Computed values

Ti2In2N (R-3m), (10-11) surface, 5.4 Å film / DFT (LDA) / work function: 3.3 eV
(100) tetragonal GaInSrZn₂ surface (No. 107), d_slab = 4.4 Å / HSE12s / work function: 3.4 eV
(10-10) hexagonal GeTi₂ surface (No. 194), d_slab = 11.6 Å / DFT (LDA) / work function: 4.2 eV
RhNiSi4 (R-3m), (11-20) surface, 3.9 Å film / DFT-r2SCAN / work function: 4.6 eV
(001) tetragonal Al₄BaPt₄ surface (No. 87), d_slab = 9.2 Å / DFT-HSE06 / work function: 4.3 eV
(110) tetragonal AgAu₈ surface (No. 139), d_slab = 6.1 Å / DFT-HSE06 (remark: doubtful) / work function: 4.9 eV
C₅Ta₃V₂, thin (100)-oriented layer, t_film ≈ 9 Å, surface ∥ parent {211}_cubic / v2-sregTM / work function: 4.2 eV
(001) monoclinic CN₃Ti₆ surface (No. 11), d_slab = 8.3 Å / DFT-PBEsol / work function: 3.6 eV
(110) tetragonal Ni₄Pd surface (No. 87), d_slab = 8.0 Å / DFT-r2SCAN / work function: 4.4 eV
YPt2Cu (I4/mmm), (100) surface, 4.1 Å film / r2SCAN+SOC / work function: 3.7 eV
FeInTi₂, thin (110)-oriented layer, ≈8-Å-thick layer with the outermost In substituted by Al, indices in the ordered crystal's lattice basis / SCAN+rVV10 / work function: 4.5 eV
(110) cubic AlMoTiW surface (No. 216), d_slab = 6.6 Å / DFT-r2SCAN / work function: 4.5 eV